We ran r²SCAN on barium zirconium iron oxide (Ba₂ZrFeO₆) (Fm3̄m) and found that its a is 8.130 angstrom, its ρ is 6.398 g/cm3 and its mean NN distance is 2.162 angstrom. We ran HISS on Cs2TiF4Cl2 (C2/m) (at 2 GPa) and found that its computed E_gap is 5.6 eV. We ran HSE06 on scandium indium oxide (ScInO₃) (Pna2₁) and found that its computed E_gap is 4.3 eV. We ran GGA-PBEsol on intermetallic ScPd₄InGa₂ (P4/mmm) and found that its K0 is 147 GPa. We ran r²SCAN on intermetallic V₂Al₅Zn (Cmmm) (remark: doubtful: the cell and its end members may not have kept one structure) and found that its mixing energy relative to VAl₃ and VZn₃ in the I4/mmm structure is 3.825 meV atom⁻¹. We ran HSE06 on intermetallic Co₅Al₄Pb (P4/mmm) and found that its electronic density of states near the Fermi level (within about 0.2 eV) is 0.224 states/eV per atom. We ran LDA on molybdenum phosphide (Mo₂P₃) (P6̄m2) (+0.75% (0001) biaxial strain) and found that its V/N is 15 A^3/atom. We ran GGA-PBEsol on intermetallic GdYIr₃Ga (R3m) and found that its magnetic moment is 1.2 μB/atom. When tantalum molybdenum nitride (TaMoN₂) (P6̄) is calculated with LDA, the electronic density of states near the Fermi level (within about 0.4 eV) is 0.460 states/eV per atom. When cadmium telluride (P3m1) is calculated with r²SCAN, the computed E_gap is 1.2 eV. Experiment gives CdTe (cubic, F-43m) a band gap of 1.45 eV. We ran r²SCAN on W₂CSi (Imm2) and found that its ρ(300 K) is 30 μΩ-cm. We ran HISS on yttrium manganese ruthenium phosphide (YMnRuP₂) (I4̄m2) and found that its electronic density of states near the Fermi level (within about 0.4 eV) is 0.286 states/eV per atom.